Simulation summary

Within HSE06, the point defect Mn_Zr in monoclinic ZrO2 (charge +2, spin 1/2, about C1 symmetry, nucleus: Zr with 7 O at 2.03 to 2.33 Å, 3.94 Å from the atom with the most spin) (remark: the ground state is unsure; may be spin-contaminated) is found to have a net spin within the atom's Voronoi cell of 0.022 electrons, a s-orbital spin population in the atom's PAW sphere of 0.004 electrons, a net p-electron spin within the atom's projector augmented-wave sphere of 0.001 electrons and an atomic d spin population ρd (PAW sphere) of 0.015 electrons. The point defect Ir_Ta in tetragonal Ta4N5 (I4/m, No. 87) was studied in optB86b-vdW on r2SCAN geometries (remark: not checked against measurements), where its Ir impurity formation energy, referenced to bulk Ir and bulk Ta equals 5.69 eV. a substrate-free HfO2 film with a thickness of 2 cation layers, cut parallel to the (010) plane of the polar Pca21 crystal (polar axis: c, in-plane lattice: relaxed, reference area: as cut, adsorbates: none) was studied in HSE06 on r2SCAN+rVV10 geometries (remark: not checked against measurements; the film left that phase as it relaxed, and what it became depends on the search), where its surface excess energy per unit area relative to the parent crystal, averaged over both sides equals 0.671 J m⁻² and its excess energy over the monoclinic bulk crystal (space group P21/c) equals 623.6 meV per cation. Within ωB97M-V//ωB97X-D3(BJ), the gas-phase ion-pair formation e⁻ + ScCl2(NMe2) → ScCl2⁻ + NMe2⁺ (rearranged) + e⁻ (remark: not checked against measurements) is found to have a minimum energy thermochemically required for the reaction at 0 K of 8.01 eV. The Si_Al–N_O pair in alpha-Al2O3 (R-3c, No. 167) (in the q = -2 charge state) was studied in r²SCAN, where its Bader charge on a single Al atom at 3.0 Å from the defect centre equals 2.45 e, its Bader charge on a single O atom at 3.0 Å from the defect centre equals -1.65 e, its Bader charge on a single Al atom at 3.3 Å from the defect centre equals 2.52 e, its Bader charge on a single O atom at 3.5 Å from the defect centre equals -1.69 e and its Bader charge on a single O atom at 3.6 Å from the defect centre equals -1.67 e. Mg on B's site next to O on N's site in h-BN (P63/mmc) (at the measured lattice, charge +1, spin 1/2, about Cs symmetry, nucleus: N with 3 B at 1.44 to 1.45 Å, 2.43 Å from the atom with the most spin, mean of 2 alike, the higher in isotropic coupling's size of 2 such) was studied in r2SCAN on HSE06 geometries, where its CQ(¹⁴N) equals 0.16 MHz and its net spin within the atom's Voronoi cell equals 0.030 electrons. interstitial H in the near-interface region of the HfO2/Ga-terminated GaAs(001) system (0.1 Å into the amorphous HfO2 from interface 2, the lower cation-terminated (001) face of GaAs against HfO2, bonded to 1 O at charge +1, bonded to 1 Ga + 1 Hf at charge -1) was studied in HISS (remark: one site in one model; a metastable level in HSE06; the H stays a proton, with its electrons on the stack's own atoms; the same calculation in HSE06 missed its lab check), where its Et − Ev (0/-1), GaAs equals 0.75 eV. Within r2SCAN with HSE06 band edges, the point defect Ta_Si in zircon-type HfSiO4 (remark: such peaks were too low in GaN; this method missed its lab check on levels) is found to have a free-to-bound emission peak (radiative hole capture, initial q = 0) of 3.90 eV. Within PBEsol, the band of the symmetric N-C stretch of CH3 bonded to N (2 modes per cell) at the reacting site after the step Si-H* + HfCp(NMe2)3 → Si-Hf(C5H5)(NMe2)2* + HNMe2 on H/Si(100)-(2×1) at 1 ML coverage (one H on each dimerized Si) (cell area 1.2 nm²) (remark: not checked against measurements; the product may have lower forms; rough, from few k-points) is found to have a per-cell infrared absorption intensity summed over x and y in the surface plane of 220 km/mol. one argon atom introduced into the amorphous Ti35Al15N50 structure (in one cell, at the most stable site, with nearby atoms N 2.80, Al 2.87, N 3.03, N 3.04, Al 3.06, N 3.09, Al 3.11, Ti 3.14, N 3.15, N 3.17, Ti 3.32, Ti 3.43, Ti 3.74, Ti 4.02 Å away, without zero-point energy) was studied in RPBE on rescaled r2SCAN geometries (remark: not checked against measurements; a site's energy may be too low, if the glass itself settled; a cell of the glass isn't fully settled; a most stable site has a host atom moved to another place, and a lower one may have been missed; a learned potential made the glass), where its minimum solution energy per Ar atom, referenced to gaseous Ar equals 1.92 eV. An ordered monolayer of the phosphonic acid C12H27O3P (R-PO(OH)2 → RPO3H* + H*, R = dodecyl, H* on a surface anion) on clean rutile GeO2 (110) surface (grafting density 4.2 molecules/nm², 3 per simulation cell) was studied in optB88-vdW on rev-vdW-DF2 geometries (remark: this kind of calculation missed its lab check; sensitive to the slab's thickness; such changes were mostly too negative; not every molecule is bonded to the surface; a proton has passed between the heads, so the equation gives their average form), where its surface-dipole contribution to the work function change on coating (vacuum-level step, no band bending) equals -2.05 eV. The H_i–V_In pair in monoclinic InGaZnO4 (P2/m, No. 10) (with an ordered cation distribution, In sublattice site surrounded by 6 O at 2.19 Å on average, net spin moment 1 μB when the charge is -1 and 0 μB when it is -2) was studied in DD-r2SCAN (remark: from an extrapolated curve; such barriers missed their lab check, and real ones can be far lower), where its classical activation energy for hole capture at charge -2, from the CC diagram equals 0.16 eV.